Q: What does r²SCAN give for BaAlSiN$_{3}$ (space group No. 9)?
A: The modulus of rigidity is 113 GPa and the E-modulus is 276 GPa.

Task: estimate the HSE06 result for Li4AlTaN4 (space group P2/m).
Answer: magnetic moment 0.0 μ_B/atom

Q: What does r2SCAN+rVV10 give for Cs$_{2}$PtXe$_{2}$ (space group No. 122)?
A: The magnetic moment is 0.0 μ_B/atom.

Q: What does r²SCAN give for CsAg$_{2}$F$_{6}$ (space group No. 97)?
A: The magnetic moment is 0.0 μ_B/atom.

Task: estimate the a test of r2SCAN+rVV10's magnetic order (no splitting calculated) result for vanadous chloride (VCl$_{2}$) (space group No. 227).
Answer: average altermagnetic spin splitting (HSE06) 0.000 eV

Task: estimate the r2SCAN+U result for BaSmCo$_{2}$O$_{5}$ (space group No. 123).
Answer: formation enthalpy -2.4 eV atom⁻¹

Q: What does r²SCAN give for MgCd3 (space group R-3m)?
A: The calculated energy gap is 0.0 eV.
In the lab, MgCd3 (DO_19, P63/mmc) shows a band gap of 0 eV (a metal, no gap).

Q: What does r2SCAN+rVV10 give for Na3InBr6 (space group P-31c)?
A: The magnetic moment is 0.0 μ_B/atom.

Q: What does r²SCAN give for Sc6Ni16Si7 (space group Fm-3m)?
A: The ρ$_{calc}$ is 6.38 g/cm3, the E$_{compound}$ − E$_{competing}$ phases is -68 meV atom⁻¹, the cohesive energy of the solid is 5.29 eV atom⁻¹ and the D(E$_{F}$) is 0.66 per eV per atom.

Task: estimate the r2SCAN+rVV10 result for MgAu$_{2}$Cl$_{4}$ (space group No. 12).
Answer: formation enthalpy -1.1 eV atom⁻¹

Q: What does PBE give for GdPt$_{9}$ (space group No. 166)?
A: The mean atomic volume is 17 A^3/atom.

Task: estimate the r²SCAN result for Cs$_{6}$MgSi$_{8}$ (space group No. 205).
Answer: magnetic moment 0.0 μ_B/atom

Q: What does r²SCAN give for TiNiGe (space group No. 166)?
A: The formation enthalpy is -0.6 eV atom⁻¹.

Q: What does PBE+D3 give for C$_{5}$H$_{2}$N$_{3}$Cl (space group No. 1)?
A: The magnetic moment is 0.0 μ_B/atom.

Q: What does r²SCAN give for CsP$_{2}$N$_{3}$F$_{2}$ (space group No. 31)?
A: The magnetic moment is 0.0 μ_B/atom.

Q: What does r²SCAN give for LuBi(BO$_{3}$)$_{2}$ (space group No. 12)?
A: The formation enthalpy is -2.6 eV atom⁻¹.